First-principles data

Crystal & Space group & System & Functional & Remark & Result \\
\hline
aqueous-phase Si–N bond scission via acidic hydrolysis with H3O⁺ at the Si(OH)2-NH site of a Si(OH)2NH(SiH2NH)3 ring cluster representing silicon nitride & - & 3 further explicit waters, etchant at 1 mol/L, an alternative to the lowest path found, associative path & r2SCAN-D4/SMD//B3LYP-D4 & this method missed its lab check; ωB97M-V's Si-N barriers are far below those from measured etch rates & Δ‡G at 25 °C (greatest increase from the reactants or any preceding local minimum) 54.6 kJ mol⁻¹ \\
(0001) face of beta-Si3N4 carrying 6.0 NH2 and 6.0 NH groups per square nanometer & - & etch step (*N)SnF3 + HF(g) → *NH + SnF4(g) (HF breaking the last Sn-N back bond; once the site has reacted with 2 HF; Sn in place of the reacting Si atom; the site also has a dative bond to *NH; the site also has a dative bond to *NH2), 1.50 nm² cell & transition-state theory on r2SCAN+rVV10 & this method missed its lab check on barriers; the products lie above the transition state & base-10 logarithm of the reaction rate in s⁻¹ per unoccupied site, starting from the gaseous reactant at 1 Torr and 250 °C -1.0; base-10 logarithm of the reaction rate in s⁻¹ per unoccupied site, starting from the gaseous reactant at 1 Torr and 600 °C 0.4; log10 of the rate constant in s⁻¹ for reaction from the adsorbed state at 25 °C -5.8; log10 of the rate constant in s⁻¹ for reaction from the adsorbed state at 250 °C 2.0; log10 of the rate constant in s⁻¹ for reaction from the adsorbed state at 600 °C 6.1 \\
RuTi & Pm-3m, #221 & cobalt-for-titanium substitution & RPBE on r2SCAN geometries & not checked against measurements & E_sol(Co), μ_Co = E_bulk(Co), μ_Ti = E_bulk(Ti) 2.04 eV \\
the gas-phase dissociative electron attachment e⁻ + ZrH3Cl → ZrH2Cl⁻ + H & - & - & CCSD(T)//ωB97X-D3(BJ) & not checked against measurements; a ground state's spin is unsure & thermodynamic threshold (T = 0 K) 2.02 eV \\
electron-induced dipolar dissociation of gaseous CoCl(OH) into Cl⁻ and Co(OH)⁺ & - & - & PBE0-D3(BJ)//ωB97X-D3(BJ) & not checked against measurements & thermodynamic threshold (T = 0 K) 8.90 eV \\
stack of α-In2Se3-type Ga2Se3 (fourfold side down), α-In2Se3-type Ga2Se3 (fourfold side up) and α-In2Se3-type Ga2Se3 (fourfold side down) (bottom to top) in AbBcA BcAaB AbBcA stacking & - & sites lettered from the bottom, anions in capitals & rev-vdW-DF2 with spin-orbit coupling & not checked against measurements & average electrostatic potential at the atoms of layer 2 relative to those of layer 1 (layers numbered from the bottom) 3.0 mV; average electrostatic potential at the atoms of layer 3 relative to those of layer 2 (layers numbered from the bottom) -13.3 mV \\
InGaZnO4 (R3m) with Zr on 11.1% of the In sites (1.4×10²¹ cm⁻³) & - & crystal with Ga and Zn in separate layers, periodic array of neutral dopants, at the undoped r2SCAN lattice, no spin-orbit coupling & r²SCAN & not checked against measurements & free-electron count per dopant 1 \\
gas-phase reaction Al(EtCp)(CH3)2 → Al(cyclo[C(CH2CH2)CHCHCHCH])(CH3) + CH4 & - & - & CCSD(T)//PBE0-D3(BJ) & not checked against measurements & ΔrH(298 K) 59.2 kJ mol⁻¹ \\
amorphous SiO2 with 4.1 OH per 100 Å² of surface & - & reaction O-H* + RuCp2 → O-Ru(C5H5)* + CpH (RuCp2 = bis(cyclopentadienyl)ruthenium), 1.45 nm² cell, gas at 10 Pa & transition-state theory on rev-vdW-DF2//r2SCAN+rVV10 & this method missed its lab check on sticking probabilities; one patch of a glass that a learned potential made; the adsorbed and transition states count from slightly different forms of the surface; the reference surface relaxed to a lower form; the slab has a lower form & Arrhenius parameter Ea for the rate constant from the adsorbed state at 250 °C 1.50 eV; log10[k(250 °C)/s⁻¹] for the adsorbed precursor state reacting -2.6 \\
gas-phase dissociative electron attachment e⁻ + CF3COF → CF3 + FCO⁻ (much stretched) & - & parent molecule: trifluoroacetyl fluoride & r2SCAN-D4//ωB97X-D3(BJ) & not checked against measurements & thermodynamic threshold (T = 0 K) 1.46 eV \\
pristine ruthenium (0001) substrate & - & O atom (bonded to H and C, and to Ru of the surface) of intact adsorbed iPrOH, coverage 0.99 per nm² & r2SCAN on r2SCAN+rVV10 geometries & - & Q_Bader of O (ground state) -1.18 e; Bader charge on core-ionised O, counting the hole's positive charge -0.83 e; ΔN_Bader of the adsorbate (core-hole state minus ground state, overestimates charge transfer) 0.44 \\
clean GaAs(111)B-2×2 & - & reaction PH3(g) → PH2* + H* (dissociative adsorption) at two atoms of one trimer (bare As and bare As), 1.66 nm² cell & r2SCAN+rVV10 & not checked against measurements & adsorption energy of the reactant before it reacts (negative values mean binding) -0.24 eV; E_rxn (product vs. separated reactants) -0.02 eV \\
SiH4 on fluorinated monoclinic HfO2(-111) with 18.3 F/nm² & - & coverage 0.76 per nm², intact & RPA+rSE@PBEsol//r2SCAN+rVV10 & not checked against measurements; the surface is metastable, as it has a lower form & adsorption energy, negative when adsorption is favourable -0.32 eV \\
a-WO3 surface (4.1 OH nm⁻²) representing the native oxide of tungsten & - & bis(acetylacetonato)dicarbonylruthenium adsorbed, 1.46 nm² cell & transition-state theory on rev-vdW-DF2//r2SCAN+rVV10 & not checked against measurements; one patch of a glass that a learned potential made & Arrhenius activation energy of molecular desorption at 250 °C 0.96 eV; lg(k_des/s⁻¹), molecular desorption, T = 150 °C 8.9; lg(k_des/s⁻¹), molecular desorption, T = 250 °C 11.1; lg(k_des/s⁻¹), molecular desorption, T = 350 °C 12.6 \\
a-InGaZnO (In:Ga:Zn = 2:1:1) & - & O atom (bonded to 3 In and 1 Zn; 3.08 Å from the defect) at an O vacancy (charge 0; the missing O was bonded to 3 In and 1 Zn; nearest metals Zn at 1.7 Å, In at 1.8 Å, In at 2.2 Å, In at 2.6 Å and Zn at 3.5 Å) & r²SCAN & not checked against measurements; a learned potential made the glass; with the core hole its sign may differ & initial-state O 1s core-level shift (CLS) from the mean O binding energy in the defect-free film -0.08 eV; defect-induced initial-state shift in the O 1s binding energy of the same atom -0.02 eV \\
defect complex of an oxygen vacancy and an added hydrogen atom near the a-HfO2/a-InGa3Zn2O8 heterointerface & - & 0.7 Å into the amorphous InGa3Zn2O8 from interface 2 & r²SCAN & one site in one model; not checked against measurements & binding energy of H relative to a free H atom (positive if bound), charge state +1 before and after binding 3.28 eV \\